First-principles data

Calculations on melt-quenched amorphous silicon calcium oxynitride (Ca/(Si+Ca) = 0.42, N/(N+O) = 0.37) with DFT-r2SCAN (remark: a learned potential made the glass) yield a dielectric constant κ (static) of 10.576.

Calculations on amorphous Si55Al45 oxynitride with 40% N with DFT-r2SCAN (remark: a learned potential made the glass) yield a dielectric constant κ (static) of 7.955.

Calculations on melt-quenched amorphous Ge0.27Te0.38S0.35 with DFT-r2SCAN (remark: a learned potential made the glass) yield a dielectric constant κ (static) of 14.554.

With DFT-r2SCAN, we obtain for amorphous B58Si32P10 oxide (remark: a learned potential made the glass) a dielectric constant κ (static) of 3.785.

With DFT-r2SCAN, we obtain for melt-quenched amorphous Si0.78P0.22O2.11 (remark: a learned potential made the glass) a dielectric constant κ (static) of 4.024.

With DFT-r2SCAN, we obtain for melt-quenched amorphous boron magnesium oxynitride (Mg/(B+Mg) = 0.46, N/(N+O) = 0.21) (remark: a learned potential made the glass) a dielectric constant κ (static) of 7.511.

Calculations on melt-quenched amorphous aluminum silicon boron oxynitride (Si/(Al+Si+B) = 0.12, B/(Al+Si+B) = 0.08, N/(N+O) = 0.27) with DFT-r2SCAN (remark: a learned potential made the glass) yield a dielectric constant κ (static) of 8.721.

With DFT-r2SCAN, we obtain for amorphous Hf48Al30Zr22 oxide (remark: a learned potential made the glass) a dielectric constant κ (static) of 17.542.

Calculations on melt-quenched amorphous Hf0.51Ti0.28Si0.14La0.07O1.96 with DFT-r2SCAN (remark: a learned potential made the glass) yield a dielectric constant κ (static) of 17.903.

With DFT-r2SCAN, we obtain for melt-quenched amorphous hafnium aluminum silicon oxynitride (Al/(Hf+Al+Si) = 0.39, Si/(Hf+Al+Si) = 0.2, N/(N+O) = 0.45) (remark: a learned potential made the glass) a dielectric constant κ (static) of 15.416.

With DFT-r2SCAN, we obtain for melt-quenched amorphous silicon lanthanum oxynitride (La/(Si+La) = 0.06, N/(N+O) = 0.7) (remark: a learned potential made the glass) a dielectric constant κ (static) of 8.064.

Calculations on amorphous Al64La18Y18 oxide with DFT-r2SCAN (remark: a learned potential made the glass) yield a dielectric constant κ (static) of 12.931.

With DFT-r2SCAN, we obtain for amorphous Ge22Sb14Sn5Se59 (remark: a learned potential made the glass) a dielectric constant κ (static) of 19.244.

Calculations on melt-quenched amorphous silicon yttrium magnesium oxynitride (Y/(Si+Y+Mg) = 0.28, Mg/(Si+Y+Mg) = 0.06, N/(N+O) = 0.42) with DFT-r2SCAN (remark: a learned potential made the glass) yield a dielectric constant κ (static) of 11.098.

Calculations on melt-quenched amorphous silicon yttrium boron oxynitride (Y/(Si+Y+B) = 0.18, B/(Si+Y+B) = 0.12, N/(N+O) = 0.57) with DFT-r2SCAN (remark: a learned potential made the glass) yield a dielectric constant κ (static) of 8.962.

With DFT-r2SCAN, we obtain for a-Si-La-Zr-P-O (cation ratio Si:La:Zr:P = 70:13:10:7) (remark: a learned potential made the glass) a dielectric constant κ (static) of 6.941.